Calculated properties

Mn7Co in R-3m / DFT-r2SCAN / D(E) averaged from about 0.2 eV below to about 0.2 eV above E_F 0.724 states/eV per atom / spin polarisation of the electronic states near the Fermi level -56.24 % / largest local magnetic moment (spin contribution) 3.845 Bohr magnetons
BaLaMn2S5 in P4/mmm, no. 123 / WC / D(E) averaged from about 0.2 eV below to about 0.2 eV above E_F 0.368 states/eV per atom / spin polarisation of the electronic states near the Fermi level -6.75 % / largest local magnetic moment (spin contribution) 3.590 Bohr magnetons / MCA energy (positive for easy-axis anisotropy) 0.013 meV atom⁻¹ / K_u 0.094 MJ/m³ / orbital moment m_orb of the most strongly magnetic element 0.008 Bohr magnetons
Co4NiAg3 in R-3m, on the lattice of Co4NiCu3 / DFT-PBEsol / D(E) averaged from about 0.2 eV below to about 0.2 eV above E_F 1.005 states/eV per atom / spin polarisation of the electronic states near the Fermi level -75.79 % / largest local magnetic moment (spin contribution) 1.613 Bohr magnetons
Au2SnSb2 in R-3m, +3% biaxial strain in the (0001) plane / DFT-r2SCAN / D(E) averaged from about 0.2 eV below to about 0.2 eV above E_F 0.458 states/eV per atom / elastic strain energy 9.459 meV atom⁻¹ / average in-plane normal stress (+ tensile, − compressive) 2.026 GPa
Zr2HgAl in P4/mmm, no. 123 / SOGGA / D(E) averaged from about 0.2 eV below to about 0.2 eV above E_F 0.723 states/eV per atom / mean Fermi velocity ⟨v_F⟩ 3.998 10⁵ m/s / polycrystalline shear modulus in the Voigt-Reuss-Hill approximation 50.14 GPa / modulus of elasticity (Hill average) 131.5 GPa / C11 153.5 GPa / C12 93.56 GPa
BaPd2AsSb in I4/mmm, no. 139, sheared by +4.5% between the [001] and [110] axes / DFT-r2SCAN / D(E) averaged from about 0.2 eV below to about 0.2 eV above E_F 0.397 states/eV per atom / elastic strain energy 6.080 meV atom⁻¹ / τ_shear 1.869 GPa
NaCl-type lanthanum antimonide / DFT-r2SCAN / D(E) averaged from about 0.2 eV below to about 0.2 eV above E_F 0.075 states/eV per atom
HfTiN in P4/nmm, no. 129 / BEEF-vdW / D(E) averaged from about 0.2 eV below to about 0.2 eV above E_F 0.553 states/eV per atom / polycrystalline shear modulus in the Voigt-Reuss-Hill approximation 110.4 GPa / modulus of elasticity (Hill average) 276.9 GPa / C11 327.9 GPa / C12 146.9 GPa / C13 122.3 GPa
Sr2Pt3AuGa4 in P-4m2, +2% biaxial strain in the (001) plane / DFT-HSE06 / D(E) averaged from about 0.2 eV below to about 0.2 eV above E_F 0.357 states/eV per atom
Sc2AgLi in Cmcm, no. 63, keeping the Sc2AgZn lattice / DFT-r2SCAN / D(E) averaged from about 0.2 eV below to about 0.2 eV above E_F 0.896 states/eV per atom
UCo2Ni2Sn in Imm2, no. 44 / DFT-HSE06 (remark: doubtful: the average over energy may be far from the value at the Fermi level itself, and can even change the other way) / D(E) averaged from about 0.2 eV below to about 0.2 eV above E_F 0.545 states/eV per atom
La2Rh4PdBi3 in P-4m2, no. 115 / N12 / D(E) averaged from about 0.2 eV below to about 0.2 eV above E_F 0.478 states/eV per atom
Pt5Ni2 in I4/mmm, no. 139, +1.5% uniaxial deformation along [110], cell otherwise fixed / DFT-PBEsol / D(E) averaged from about 0.2 eV below to about 0.2 eV above E_F 1.758 states/eV per atom / spin polarisation of the electronic states near the Fermi level -16.23 % / largest local magnetic moment (spin contribution) 0.626 Bohr magnetons / elastic strain energy 3.559 meV atom⁻¹ / uniaxial stress (+ tensile, − compressive) 5.220 GPa
VRe in Imma, no. 74 / DFT-PBEsol / D(E) averaged from about 0.2 eV below to about 0.2 eV above E_F 0.541 states/eV per atom / mean Fermi velocity ⟨v_F⟩ 5.703 10⁵ m/s
Ti4Al3 in P6/mmm, no. 191, uniaxially strained by +1% along [11-20] / DFT-PBEsol / D(E) averaged from about 0.2 eV below to about 0.2 eV above E_F 0.598 states/eV per atom / elastic strain energy 1.207 meV atom⁻¹ / uniaxial stress (+ tensile, − compressive) 2.389 GPa
Zr2SiC in P63/mmc, no. 194 / DFT-PBEsol / D(E) averaged from about 0.2 eV below to about 0.2 eV above E_F 0.343 states/eV per atom